crystal, space group, system, theory, remark, surface formation energy [J/m^2]
Ge3SiC4(0 1 0) slab, "Cm, no. 8", 13.0 Å slab, DFT (r2SCAN), doubtful: it includes the strain energy of another functional's geometry, 0.9
beta-molybdenum digermanide(1 0 0) slab, "I4/mmm, no. 139", 4.9 Å slab, r2SCAN+SOC, -, 1.8
Ni4Zn, R-3m, "(10-11) surface, 8.6 Å film", hybrid DFT (HSE06), doubtful: it includes the strain energy of another functional's geometry, 1.4
ScGa(1 0 0) slab, "Cmcm, no. 63", 15.8 Å slab, OFR2, doubtful: it includes the strain energy of another functional's geometry, 1.6
SnGe4SSe4, R3m, "(11-20) surface, 7.9 Å film", DFT (r2SCAN), -, 0.3
orthorhombic nickel diselenide(1 0 0) slab, -, 12.1 Å slab, DFT (LDA), doubtful: it includes the strain energy of another functional's geometry, 1.0
Ca4AgCuN2(0 1 0) slab, "Amm2, no. 38", 8.8 Å slab, r2SCAN+D3(BJ), -, 1.3
Mg3IrAu2(1 1 0) slab, "P4/mmm, no. 123", 8.8 Å slab, DFT (r2SCAN), -, 1.3
Mg2LaZn4, I4/mmm, "(100) surface, 3.5 Å film", optB88-vdW, -, 1.3
Hf4C2AsTe(11-20) slab, "P-6m2, no. 187", 5.1 Å slab, DFT (r2SCAN), -, 2.0
HfPtPd2, I4/mmm, "(100) surface, 4.0 Å film", DFT (r2SCAN), -, 2.1
Li2ZnSi(0001) slab, "P63/mmc, no. 194", 16.3 Å slab, PET-MAD-S 1.6 (machine-learned potential), -, 0.4
Ti2NbPd8(0 0 1) slab, "C2/m, no. 12", 12.0 Å slab, PET-MAD-S 1.6 (machine-learned potential), -, 1.9
Ba2SrIn2As4, C2/m, "(010) surface, 4.3 Å film", PET-OMAD-S (machine-learned potential), -, 0.6
Mn4Co3Ni(1 1 0) slab, "P4/mmm, no. 123", 8.0 Å slab, MACE-MPA-0 (machine-learned potential), -, 2.0
Co4Ni3(0001) slab, "P63/m, no. 176", 7.9 Å slab, HSEsol, doubtful: it includes the strain energy of another functional's geometry, 1.9